Computed values

Calculations on orthorhombic CaZrO3 (Pnma) with r2SCAN yield a static dielectric constant ε_0 in the Fröhlich polaron model of 37.6 and a mean longitudinal optical phonon energy ħω_LO of 74 meV.